Calculations on C6H7NBrCl (space group Pca2_1) with derived from HSE06, and from the study of self-trapping (r2SCAN+rVV10, with the carrier's self-interaction removed), with any spin-orbit correction yield a theoretical separation of the self-trapped hole level from the CBM (any SOC correction included in the gap) of 3.64 eV.

With r²SCAN, we obtain for the (100) surface of Zr3InN (space group Pm-3m) (remark: on the Zr2N side of (100), next to Zr) a r2SCAN activation energy for dissociation of adsorbed N2 of 0.73 eV and a r2SCAN dissociative adsorption energy of N2 (adjacent fragments) of -4.10 eV.

Calculations on RhSi (100) (space group P2_1/c) with r²SCAN yield a surface formation energy of 1.66 J m⁻².

Calculations on Ho2CdSb4 (space group P-4m2) with r2SCAN+rVV10 yield a ΔE for the lowest-energy site swap of two unlike atoms of 1.04 eV.